Simulation summary

Formula; Space group; System; Theory; Remark; Result
hexagonal GaN; P6_3mc; B4 structure, tensile axis ∥ [10-10], uniaxial stress state; RPBE; the same calculation in r2SCAN missed its lab check; ideal tensile strength (first maximum of the true stress) 30.7 GPa
one Ir atom on free-standing 1H-MoS2 single layer with one column of S (upper and lower) substituted by O; -; adsorption minimum, periodically repeated 81-atom sheet; r2SCAN+rVV10; -; "E_HOMO − E_vac (atom side) -5.58 eV; E_LUMO vs. vacuum level on the side with the atom -4.95 eV"
H interstitial near the amorphous Al2O3/amorphous InGaZnO4 interface; -; site in a-InGaZnO4 at 1.7 Å from interface no. 1, bound to 1 O in the +1 state and to 2 In in the -1 state; DFT-HSE06; "one site in one model; one charge is only metastable; the glass itself may hold the carrier; its depth differs with its charge; this method missed its lab check"; "ε(+1/-1) − E_VBM, a-InGaZnO4 3.15 eV; E_CBM(a-InGaZnO4) − ε(+1/-1) -0.53 eV; ε(+1/-1) − E_VBM, a-Al2O3 2.75 eV; E_CBM(a-Al2O3) − ε(+1/-1) 2.69 eV"
a-InGaO (In:Ga = 3:1); -; "O atom (bonded to 3 In and 1 Ga; to 4 In without the defect; 3.00 Å from the defect) at an O vacancy holding one H (charge -1; as H on metal; the missing O was bonded to 3 In and 1 Ga; nearest metals In at 2.0 Å, Ga at 2.1 Å, In at 2.5 Å, In at 3.3 Å and In at 3.6 Å)"; DFT-r2SCAN; "such values missed their lab check; a learned potential made the glass; it may ionize in a larger cell; metals trap two of the electrons, and in HSE06 such forms are almost never as stable as charge +1; includes a lasting rearrangement of the glass"; "electric quadrupole coupling constant C_Q of the O-17 nucleus 2.45 MHz; EFG asymmetry parameter η 0.73"
slab model of the tetragonal ZrO2 (100) surface (P42/nmc, free-standing, 8 cation layers); -; indexing cell: 3.6 × 3.6 × 5.2 Å, adsorbates: none; one-shot HSE06 on r2SCAN+rVV10 orbitals and geometries; not checked against measurements; bulk energy of the parent phase with respect to monoclinic P21/c bulk 96.6 meV per cation
reaction cyclo[CH(Si)CHCHCHCH]* → (Cp)* + Si* on Si-terminated tetragonal MoSi2(112); -; -; RPBE//rev-vdW-DF2; -; forward activation barrier from the adsorbed reactant 0.27 eV
fluorinated β-phase Ga2O3(010) with 11.6 F per square nanometre; -; ligand transfer F* + Al(C2H5)3 → C2H5* + AlF(C2H5)2, which hands C2H5 to a top Ga atom (originally bonded to 3 F and 2 O), 1.37 nm² surface cell; ωB97M-V//r2SCAN+rVV10; "not checked against measurements; the surface is metastable, as it has a lower form"; "ΔE (separated reactants → separated products) -1.20 eV; energy of the adsorbed product state with respect to the separated reactants -3.08 eV; E_des of the gaseous product 1.88 eV"
splitting of the silicon–hydrogen bond of SiH(SiH3)2–H (a cluster mimicking silicon) by the F⁻ anion in water; -; 1 M etchant, 3 more waters treated explicitly, associative channel; PBE0-D3(BJ)/SMD//B3LYP-D4; "this method missed its lab check; the change with temperature is unreliable"; lg(k/s⁻¹) per bond from Eyring theory at 80 °C and c(etchant) = 1 mol/L -5.0
initially bare NiAl(110), after adsorbing 4.3 I per nm²; -; reaction I(g) → I(surface), 0.92 nm² cell; RPBE//r2SCAN+rVV10; r2SCAN+rVV10 missed its lab check; mean reaction energy between zero coverage and this coverage -2.09 eV
hydrogenated amorphous silicon nitride (SiN:H) with 20% H (modelled as Si44N62H26); -; reaction Si-N + HF → Si-F + H-N of one molecule with one Si-N bond, at one 1.76 Å bond picked as typical, with the attacked Si bonded to 4 N, and the leaving N to 1 H and 2 Si at angles of 103° and 121° to the bond, at the transition state; r2SCAN+rVV10; "the glass is a bond-switching model; the attacked bond doesn't fully break"; "Bader charge on the attacked Si atom 3.08 e; leaving N Bader charge -1.89 e; Bader charge on the F atom of the molecule -0.81 e; Bader charge q(H) of the transferred atom 0.61 e"
HCl on an a-Al2O3 surface with an OH density of 7.2 nm⁻²; -; coverage 0.90 per nm², reacted: split into Cl (on Al) and H (on O), 1 Cl-H bond opened; rev-vdW-DF2//r2SCAN+rVV10; "not checked against measurements; one small patch, and a learned potential made the glass; the surface is metastable, as it has a lower form; other products may be lower"; ΔE_ads, reactive, from the gas phase (exothermic < 0) -1.26 eV
otherwise clean GaAs(111)A-2×2; -; "reaction AsH3(g) + CH3* → AsH2* + CH4(g) (exchange with a surface group; the molecule's H atom bonds to the surface group's C atom, and the rest of the molecule stays on the surface) at a surface Ga atom, H adsorbed on a neighbouring As atom, 1.66 nm² slab cell"; transition-state theory on ωB97M-V//r2SCAN+rVV10; not checked against measurements; "lg(r/s⁻¹) per free surface site, gas → TS, 1 Torr, 400 °C -3.8; lg(r/s⁻¹) per free surface site, gas → TS, 1 Torr, 550 °C -2.7; lg(r/s⁻¹) per free surface site, gas → TS, 1 Torr, 700 °C -1.9; log10 of the rate coefficient in s⁻¹ for crossing the barrier out of the adsorbed state at 400 °C 2.8; log10 of the rate coefficient in s⁻¹ for crossing the barrier out of the adsorbed state at 550 °C 4.5; log10 of the rate coefficient in s⁻¹ for crossing the barrier out of the adsorbed state at 700 °C 5.6"